Calculated properties

compound & symmetry & system & theory & remark & result \\
\hline
amorphous Ga-Zn oxide (Ga:Zn = 1:1) & - & O atom (bonded to 2 Ga and 1 Zn; to 2 Ga and 2 Zn without the defect; 3.03 Å from the defect) at an O vacancy (charge +2; the missing O was bonded to 1 Ga and 3 Zn; nearest metals Ga at 2.1 Å, Zn at 2.7 Å, Zn at 2.8 Å, Zn at 2.9 Å and Ga at 3.2 Å) & r²SCAN & not checked against measurements; a learned potential made the glass; includes a lasting rearrangement of the glass; without the cell's charged background, about 0.2 eV higher per unit of positive charge; with the core hole its sign may differ & initial-state O 1s binding-energy shift (relative to its element's mean in the defect-free film) -0.13 eV; initial-state O 1s binding-energy shift (relative to the same atom without the defect) -0.33 eV \\
β-N$_4$Si$_3$ & - & As-for-Si substitution (As$_{Si}$), charge state -1, As relaxed off-center, resembling an interstitial–vacancy pair & HSE06 (partly with r2SCAN force constants) + T-matrix & not checked against measurements; the defect's scattering is probably a little low; a charged defect's resonance can depend on the cell's size; this method makes the pure crystal's conductivity far too high & lowest resonant phonon-scattering frequency (sharp or broad, from the scattering phase shifts) 4.4 THz \\
ordered Hf$_{0.5}$Zr$_{0.5}$O$_2$ & Cmmm, No. 65 & Re-for-Zr substitution (Re$_{Zr}$) & r2SCAN with HSE06 band edges & - & zero phonon line (electron capture at charge +1) 2.82 eV; relaxation energy (electron capture at charge +1) 0.94 eV; mean phonon energy (electron capture at charge +1) 81 meV; lower bound on the Huang Rhys factor (electron capture at charge +1) 11.5; classical barrier to nonradiative capture (electron capture at charge +1) 0.95 eV; emission width at 300 K (electron capture at charge +1) 0.68 eV \\
wurtzite Al$_{0.67}$Sc$_{0.33}$N(0001) film sandwiched between two Pt(111) electrodes under short-circuit boundary conditions & - & 8 cation planes, zigzag-chain ordering, coherently strained fcc Pt, abrupt single-domain, Mo-substituted first electrode plane at the top interface, P away from the top interface & r2SCAN+rVV10 & not checked against measurements; an electrode reconstructed & out-of-plane polarization in the film's middle as a share of the bulk's 107 % \\
diamond (C) & - & substitutional Au dopant (Au$_{C}$), charge +1, spin 1, about C3v symmetry, nucleus: Au with 7 C at 1.90 to 2.52 Å, part of the defect and with the most spin & HSE & - & net spin on the atom (in its Voronoi cell) 0.374 electrons; net s spin on the atom (in its PAW sphere) -0.008 electrons; net p spin on the atom (in its PAW sphere) 0.314 electrons; net d spin on the atom (in its PAW sphere) 0.189 electrons \\
GaAl3P4 & P-43m & interstitial N, an ordered alloy & HSE & - & distance from the N atom to its nearest neighbour, P (charge +2) 1.65 Å; distance from the N atom to its nearest neighbour, P (charge +1) 1.61 Å; distance from the N atom to its nearest neighbour, P (charge 0) 1.65 Å; distance from the N atom to its nearest neighbour, P (charge -1) 1.71 Å \\
reaction ZrCpCl3* → Zr(cyclo[CCHCHCHCH])Cl3* + H* on Si-terminated ZrSi2(021) (axes c < a < b) & - & - & harmonic transition-state theory on RPBE//rev-vdW-DF2 & the barrier may be too low, as DFT didn't follow the whole path & log10 of the backward rate constant in s⁻¹ (300 °C, per site at unit coverages) -0.5; log10 of the reaction probability per collision from the gas (300 °C) -17.5 \\
the reactant complex of the gas-phase oxygen transfer NiCl2 + N2O → NiOCl2 + N2 & - & triplet & PBE0-D3(BJ)//ωB97X-D3(BJ) & not checked against measurements & enthalpy at 298 K relative to the separated reactants -24.6 kJ/mol \\
MgF$_2$ (110) & - & reaction Mg(acnac)2* → Mg vacancy + Mg(acnac)2(g) (acnac = 4-iminopent-2-en-2-olate) at a top Mg atom (originally bonded to 5 F), cell area 1.58 nm² & r2SCAN+rVV10 & not checked against measurements; a state may be metastable & desorption energy of the etch product 4.24 eV \\
reaction 1/2 [Cu(iPr-amd)]2(g) + 2 [AlH(CH3)2]2(g) → CuAl(s) + Al(iPr-amd)(CH3)2(g) + 2 Al(CH3)3(g) + 2 H2(g) & - & iPr-amd: N,N'-diisopropylacetamidinate & optB88-vdW//rev-vdW-DF2 & this method missed its lab check, putting depositions too far uphill & electronic reaction energy -0.98 eV; reaction free energy with each gas at 1 bar (200 °C) -2.80 eV; reaction free energy with each gas at 1 bar (300 °C) -3.15 eV; reaction free energy with each gas at 1 bar (400 °C) -3.50 eV \\
amorphous In-Zn oxide (In:Zn = 1:5) & - & Zn atom (with a share of the trapped electrons; neighbours O at 1.95 and 1.95 Å; nearest metal In at 2.60 Å; 4.07 Å from the defect) at interstitial H (charge -1; as a hydroxyl; nearest metals Zn at 2.5 Å, Zn at 2.5 Å, Zn at 2.6 Å, Zn at 2.7 Å and In at 2.9 Å) & HSE06 on r2SCAN geometries & such values missed their lab check; a learned potential made the glass; it may ionize in a larger cell; metals trap two of the electrons, and in HSE06 such forms are almost never as stable as charge +1; includes a lasting rearrangement of the glass & quadrupole coupling C_Q of ⁶⁷Zn 40.4 MHz; field-gradient asymmetry η 0.42 \\
the reaction HCOOH* → COOH* + H* on Ru(10-15) precovered with 1.8 (EtCp) per nm² & - & 1.69 nm² cell & harmonic transition-state theory on RPBE//rev-vdW-DF2 & any barrier to entering the layer is left out; the saddle is mainly another motion than the bond's breaking & log10 of the reaction probability per collision from the gas (300 °C, if the layer doesn't block it) -1.6 \\
reaction Co(tmeda)Cl2* → CoCl2* + tmeda* on Si-terminated CoSi2(111) precovered with 5.4 CH3 per nm² & - & 1.49 nm² cell, tmeda: tetramethylethylenediamine & harmonic transition-state theory on RPBE//rev-vdW-DF2 & the surface itself rearranges; any barrier to entering the layer is left out; DFT didn't follow the whole path; may be too fast, as any rise to the separated fragments isn't counted & log10 of the reaction probability per collision from the gas (300 °C, if the layer doesn't block it) -17.6 \\
hexagonal La$_2$O$_3$ & P$\bar{3}$m1, No. 164 & Y-for-La substitution next to an Y-for-La substitution (Y$_{La}$–Y$_{La}$), charge +1, spin 1/2, about Cs symmetry, nucleus: O with 1 O at 2.36 Å, 2 Y at 2.56 Å and 4 La at 2.64 to 3.08 Å, with the most spin & r2SCAN on HSE06 geometries & - & quadrupole coupling eQVzz/h of ¹⁷O -9.73 MHz; net spin on the atom (in its Voronoi cell) 0.574 electrons \\
amorphous hydrogenated silicon carbonitride (a-SiCN:H) containing 21 at.% hydrogen (Si$_{46}$N$_{32}$C$_{26}$H$_{28}$ model) & - & reaction Si-C + H2 → Si-H + H-C of one molecule with one Si-C bond, attack at Si bearing 2 N and 2 C, on one 1.9 Å bond picked for its low-lying product, the leaving C shared by 3 Si at 110° and 117° to the bond & r2SCAN+rVV10 & the glass is a bond-switching model; other bonds change too; this glass's gap and easiest reactions may be those of defects & zero-point correction to the transition-state energy (relative to the free gas and the empty glass) 0.15 eV; zero-point correction to the reaction energy (from the free gas and the empty glass) 0.32 eV \\
amorphous In-Ga-Zn oxide (In:Ga:Zn = 5:1:3) & - & In atom (with a share of the trapped electrons; neighbours O at 2.14, 2.19, 2.24 and 2.25 Å; nearest metal In at 2.91 Å; 2.26 Å from the defect) at an O vacancy holding one H (charge -1; as H on metal; the missing O was bonded to 2 In and 2 Zn; nearest metals Zn at 1.7 Å, Zn at 2.0 Å, In at 2.3 Å, In at 2.4 Å and Ga at 3.5 Å) & HSE06 on r2SCAN geometries & such values missed their lab check, which had only other elements; a learned potential made the glass; it may ionize in a larger cell; metals trap two of the electrons, and in HSE06 such forms are almost never as stable as charge +1 & quadrupole coupling C_Q of ¹¹⁵In -218 MHz; field-gradient asymmetry η 0.83 \\
Ge substituting for Al at the (101)[010] symmetric tilt grain boundary in θ-CuAl2 & - & one solute atom per 0.92 nm² & r²SCAN & not checked against measurements; a lower structure of the clean boundary exists & Rice-Wang change in the work of separation per solute atom (negative if embrittling) (solute at its most stable site on either fracture surface) -0.60 eV; change in the work of separation per area (solute at its most stable site on either fracture surface) -0.10 J/m²; free-surface segregation energy from a substitutional site in bulk CuAl2 (negative if bound) (solute at its most stable site on either fracture surface) -0.65 eV \\
H atom transfer from adsorbed AlHI to the Al-terminated NiAl(100) surface, leaving AlI* & - & - & RPBE//rev-vdW-DF2 & - & activation barrier from the adsorbed reactant 0.34 eV \\
bare ($\bar{1}$11) surface of monoclinic ZrO$_2$ & - & C atom (bonded to H, O and 2 C) of intact adsorbed AlMe2(OiPr), adsorbed at a surface density of 0.75 × 10¹⁴ per cm² & r2SCAN+rVV10 & - & bond length C-H 1.10 Å; bond length C-O 1.44 Å; bond length C-C 1.52 Å; height above the adsorbate-free surface's top heavy atom 1.8 Å \\
Cu & Fm$\bar{3}$m, No. 225 & Co-N pair (Co on Cu's site and interstitial N), 108-atom host supercell & RPBE on rescaled r2SCAN geometries & not checked against measurements; the functionals find different magnetic states & binding energy (of the most stable configuration found, positive if they attract) 0.655 eV \\
amorphous In-Zn mixed oxide with a molar In-to-Zn ratio of 2:1 & - & O atom (bonded to 3 In and 1 Zn at 2.10 to 2.20 Å), pristine, quenched model 4 & HSE06 on r2SCAN geometries & such values missed their lab check; a learned potential made the glass & quadrupole coupling C_Q of ¹⁷O 1.85 MHz \\
rutile SnO2 & P42/mnm & Mn on Sn's site, charge -1, spin 2, about C2h symmetry, nucleus: O with 2 Sn at 2.04 Å and 1 Mn at 2.05 Å, 2.05 Å from the atom with the most spin, mean of 2 alike & r2SCAN on HSE06 geometries & in a test radical the isotropic part was over 25% off the all-electron value & isotropic ¹⁷O hyperfine coupling a -10.2 MHz; axial ¹⁷O hyperfine coupling b (A∥ = a + 2b) 0.46 MHz \\
aqueous oxidation of the Si-Si bond of SiF3-SiH2PH2 (a cluster model of phosphorus-doped silicon) by peracetic acid & - & 3 more waters included explicitly, 1 mol dm⁻³ etchant, oxidation proceeds stepwise & PBE0-D3(BJ)/SMD//B3LYP-D4 & this method missed its lab check & Gibbs energy barrier at 25 °C (largest rise from the reactants or any minimum reached first) 34.1 kJ/mol; log10 of the Eyring rate per bond in s⁻¹ (25 °C, 1 mol/L of etchant) 6.8 \\
gas-phase dissociative ionization e⁻ + Si(nBu)F3 → SiF3 + nBu⁺ (rearranged) + 2 e⁻ & - & - & CCSD(T)//ωB97X-D3(BJ) & not checked against measurements & thermochemical threshold energy at 0 K 11.38 eV \\
Zn_4 cluster on a 1T-SnS$_2$ monolayer & - & putative global minimum, unreacted with the surface & GGA-PBEsol & the same calculation in r2SCAN+rVV10 missed its lab check; the flat form isn't level & energy per atom relative to the bulk metal 0.66 eV; binding energy per atom against free atoms (positive if bound) 0.92 eV; energy to split into adsorbed clusters of 2 and 2 atoms 0.49 eV \\
Ga-doped polar orthorhombic ZrO$_2$ (Pca2₁) with Ga on 6.25% of cation sites and charge-compensating vacancies on 1.56% of O sites & - & ε$_{xx}$ = ε$_{yy}$ = +2% referred to the polar phase's (111) plane, this phase's own lowest-energy orientation, one SQS realization, Zr$_{30}$Ga$_2$O$_{63}$ & GGA-PBEsol & not checked against measurements & shortest edge of the pseudocubic cell 5.073 Å; middle edge of the pseudocubic cell 5.088 Å; longest edge of the pseudocubic cell 5.294 Å \\
bare WC(0001), ending in W & - & ordered monolayer of the phosphonic acid C4H11O3P (R-PO(OH)2 → RPO3H* + ½ H2, R = butyl), surface density 4.55 molecules per nm², 1 in each cell & optB88-vdW on rev-vdW-DF2 geometries & this kind of calculation missed its lab check; such changes were mostly too negative; noisy by about 0.05 eV & change in work function on coating -2.89 eV \\
reaction Ti(N(CH3)2)4* → Ti(CH3NCH2)(N(CH3)2)3* + H* on Si-terminated C54-TiSi2(111) precovered with 8.8 Cl per nm² & - & A = 1.82 nm² & rev-vdW-DF2 & this method missed its lab check on clean surfaces' barriers; the layer has a lower arrangement that the search missed; the surface itself rearranges; the layer rearranges into a higher form than its reference, and a lower one may exist; may include a further rebuilding of the surface; the clean surface was searched harder than the layer; it binds differently on the clean surface & energy of the transition state less that on the clean surface, both relative to the gas 1.46 eV \\
diamond cubic Si & Fd$\bar{3}$m, No. 227 & substitutional S dopant next to a substitutional Te dopant (S$_{Si}$–Te$_{Si}$), total magnetization (μB): 1 for q = +1, 0 for q = 0 & r²SCAN & depends on the cell's size; this method missed its lab check & transition level above valence band (+1/0) 0.71 eV; transition level below conduction band (+1/0) 0.06 eV \\
OH-terminated amorphous SiO$_2$ (4.1 OH nm⁻²) & - & band of the bend of OH bonded to Si (the higher in wavenumber of 2 such; 2 modes per cell) at the reacting site before the step O-H* + O-MoCl4* → (O)2MoCl3* + HCl (earlier: MoCl5 binds at O-H and loses Cl as HCl), simulation cell of 1.5 nm² & r2SCAN+rVV10 & not checked against measurements; one small patch, and a learned potential made the glass & infrared intensity (per cell, field normal to the surface) 25 km/mol \\
amorphous In-Zn mixed oxide with a molar In-to-Zn ratio of 5:1 & - & In atom (bonded to 5 O; 2.58 Å from the defect) at interstitial H (charge +1; as a hydroxyl; nearest metals In at 2.6 Å, In at 2.6 Å, In at 2.6 Å, In at 2.8 Å and Zn at 2.8 Å) & r²SCAN & such values missed their lab check, which had only other elements; a learned potential made the glass; includes a lasting rearrangement of the glass & quadrupole coupling C_Q of ¹¹⁵In 127 MHz; field-gradient asymmetry η 0.62 \\
amorphous phase of In-Ga-Zn-O with 3:1:2 cation stoichiometry & - & O atom (bonded to 2 In and 1 Zn; to 3 In and 1 Zn without the defect; 3.29 Å from the defect) at an O vacancy (charge 0; the missing O was bonded to 4 In; nearest metals In at 2.0 Å, In at 2.1 Å, In at 2.2 Å, In at 2.6 Å and Ga at 3.5 Å) & r²SCAN & such values missed their lab check; a learned potential made the glass; includes a lasting rearrangement of the glass; the sign means little, as η is near 1 & quadrupole coupling C_Q of ¹⁷O -1.30 MHz; field-gradient asymmetry η 0.92 \\